DFT results

With HSE06, we obtain for the C–F complex (C(O)–F(O)) in o-HfO2 (space group No. 29) (charge +2, spin 1/2, on the O site with 3 Hf at a mean 2.10 Å and the O site with 3 Hf at a mean 2.10 Å, about C1 symmetry, nucleus: Hf with 7 O at 2.04 to 2.21 Å and 1 C at 2.85 Å, 2.85 Å from the atom with the most spin) (remark: the electron may be partly the host's own; the isotropic part lacks core polarization) a hafnium-177 hyperfine interaction tensor eigenvalue closest to zero of 5.61 MHz, a hafnium-177 hyperfine interaction tensor eigenvalue with the middle absolute value of 5.94 MHz and a ¹⁷⁷Hf principal hyperfine coupling constant (largest in magnitude) of 9.28 MHz.